Simulation summary

r²SCAN+rVV10 run on GeBi2Sb2Te7 (P3m1) finished: volume per atom = 32.7 Å^3/atom
TM run on ZrPt6Ag (Cmmm, no. 65), P4/mmm ordering finished: density of states N(E) averaged over approximately EF ± 0.4 eV = 0.791 states/eV per atom
PBEsol run on La4BiSe2S (Fmmm) finished: formation enthalpy = -1.77 eV atom⁻¹
r2SCAN run on Co3NiAl2 (Cm) finished: lattice parameter along the a axis = 10.56 Å, lattice parameter b = 2.668 Å, lattice parameter c = 5.123 Å, volumetric mass density = 6.816 g/cm³, mean NN distance = 2.472 Å, lattice angle β of the conventional cell = 102.2 deg